formula  symmetry  system  method  remark  result
NbW2  P-3m1  (10-10) surface, 3.9 Å film  rev-vdW-DF2  -  vacuum work function 4.6 eV
Na<sub>2</sub>Li<sub>2</sub>HfO<sub>4</sub>  #12  -  evGW0@PBEsol  -  calculated maximum bandgap in the neighbourhood of the Fermi energy 5.359 eV; calculated HOMO-LUMO gap 5.359 eV
In4AlP4Sb  Cm  (11-20) surface, 8.4 Å film  HLE17  -  electron affinity (EA) 4.7 eV
ordered Cd<sub>0.5</sub>Hg<sub>0.25</sub>Zn<sub>0.25</sub>Se  #38  point defect V<sub>Cd</sub><sup>×</sup>, 32-atom supercell  HSE06  doubtful: the run may have ended in a false, metastable or unconverged electronic or spin state  calculated maximum bandgap in the neighbourhood of the Fermi energy 1.148 eV
Sc<sub>4</sub>CNSe<sub>2</sub>  #10  point defect Ta<sub>Sc</sub> (next to 2 C and 1 N), 1 out of 16  HSE06  -  density of electronic states g(E) within roughly 0.4 eV on either side of the Fermi level 0.186 states/eV per atom
Sr<sub>6</sub>SeTe<sub>5</sub>  #12  point defect Bi<sub>Te</sub> (site 1 of 3), 1 out of 15  PBEsol  -  substitutional energy 2.7 eV
TaNb2AlB8  P6/mmm  -  r2SCAN+rVV10+SOC  -  density of electronic states g(E) within roughly 0.4 eV on either side of the Fermi level 0.239 states/eV per atom
ordered Y<sub>2</sub>NiAl<sub>0.25</sub>Ga<sub>0.75</sub>  #139  -  PBEsol  -  density of electronic states g(E) within roughly 0.4 eV on either side of the Fermi level 0.639 states/eV per atom; enthalpy of mixing ΔH<sub>mix</sub> from the P4/mmm end members Y<sub>2</sub>NiGa and Y<sub>2</sub>NiAl 1.329 meV/atom
Tl<sub>2</sub>MnSnTe<sub>4</sub>  #121  point defect V<sub>Sn</sub><sup>×</sup>, 32-atom supercell, referenced to the pure elements  r²SCAN  not the ground state  ΔE<sub>f</sub> 3.0 eV
Hf2CuSi4  Cmcm  (001) surface, 9.1 Å film  LDA  -  vacuum work function 4.4 eV
ordered Mo<sub>0.5</sub>W<sub>0.5</sub>Rh<sub>3</sub>Al<sub>2</sub>  #139  -  PET-OMat-S (machine-learned potential)  -  ΔE<sub>f</sub> -0.8 eV atom⁻¹
CaPd<sub>2</sub>Ga<sub>3</sub>  #191  point defect Ca<sub>i</sub><sup>×</sup>, 36-atom supercell  r2SCAN+D3(BJ)-ATM  -  density of electronic states g(E) within roughly 0.4 eV on either side of the Fermi level 0.393 states/eV per atom
MoRuCoAl<sub>9</sub>  #1  point defect Mo<sub>Al</sub><sup>×</sup> (site 3 of 5), 36-atom supercell, referenced to the pure elements  HSE06  doubtful: it includes the strain energy of another functional's geometry  ΔE<sub>f</sub> 0.8 eV
ordered W<sub>0.4</sub>Mo<sub>0.6</sub>S<sub>0.4</sub>Se<sub>1.6</sub>  #8  isolated sheet, layer count 1  r2SCAN+D3(BJ)  -  mean nearest-neighbour distance 2.476 angstrom; height difference Δz between the highest and lowest atoms 3.528 angstrom; unit cell dimension a 3.276 angstrom; b 28.33 angstrom
MgPd<sub>6</sub>Ga<sub>8</sub>  #148  (10-11) surface plane, 11.8 Å slab  PBEsol  -  vacuum work function 4.5 eV
ordered MgGa<sub>0.5</sub>AlIn<sub>0.5</sub>O<sub>4</sub>  #8  -  HSE06  -  ΔE<sub>f</sub> -2.6 eV atom⁻¹